| Compound | System | Functional | Remark | E_seg,min (from a substitutional site in bulk CoSi2, negative if bound) [eV] |
|---|---|---|---|---|
| substitutional Sn on the Si site at the Si-terminated CoSi2(111)/β-Si3N4(0001) coincidence interface | one solute per 0.49 nm² of interface, lattice-matched at 4:1 surface cells with a 0° twist, mismatch strain of -1.2% and -1.2% taken up by Si3N4 | GGA-PBEsol | not checked against measurements; an idealized interface, with no sites tried inside the Si3N4; depends on the coverage, as the cell is narrow | -0.12 |